Formula  Symmetry  Case  measured  Functional  Result
PtNi3Ge2Si2  Pm  +3% biaxial strain in the (001) plane  -  SevenNet-0 (machine-learned potential)  volume per atom 13.9 Å³/atom
Pb<sub>4</sub>Sn<sub>3</sub>Se<sub>7</sub>  R-3m  R-3m order with 14% unlike pairs  -  MACE-MPA-0 (machine-learned potential)  ΔE<sub>f</sub> -0.51 eV per atom
GaP  P-6m2  -  GaP (F-43m): bulk modulus = 88 GPa (293 K)  DFT (PBE)  bulk modulus B 73 GPa
GaVCGe  P3m1  -  -  MACE-MPA-0 (machine-learned potential)  C<sub>44</sub> 20.18 GPa
CuBiH<sub>4</sub>  Cmmm  at 4 GPa  -  optB88-vdW  volume per atom 10.8 Å³/atom
Mg<sub>2</sub>PdZn  P4/mmm  +1% uniaxial strain along [001]  -  revPBE  volume per atom 17.5 Å³/atom
TiWSn<sub>6</sub>  C2/m  -  -  DFT-LDA  computed bandgap energy 0.00 eV
ordered PdNiGe<sub>0.5</sub>Si<sub>1.5</sub>  Pm  -  -  DFT (PBEsol)  shortest bond length from Ge to its first coordination sphere 2.330 Å; longest Ge bond length in the first coordination shell 2.525 Å